compound	symmetry	system	theory	remark	electron effective mass m* [m_e]	measured
CdNa4As2	R-3m	+2.4% biaxial strain in the (0001) plane	TASK	-	0.26	-
C10H8Br2Cl2N2Pt	P-1	-	rev-vdW-DF2	-	3.13	-
CI3F	Pnma	at 6 GPa	LDA	doubtful	1.18	-
Pb2SnS2Te	P3m1	-	r2SCAN	-	0.15	-
AgCa2LiCl6	R3	at 1 GPa	PBEsol	-	0.48	-
CdI2-type silicon(IV) sulfide	P-3m1	+2.25% shear strain between [0001] and [11-20]	r2SCAN+D3(BJ)	doubtful	0.38	-
Cd3Mg2S4Se	Imm2	-	r2SCAN	-	0.21	-
2H-elemental silicon	-	+0.75% shear strain between [0001] and [1-100]	PBEsol	doubtful	0.27	unstrained Si (phase not stated): electron mass = 0.19 m_e (light electrons (smaller of two masses))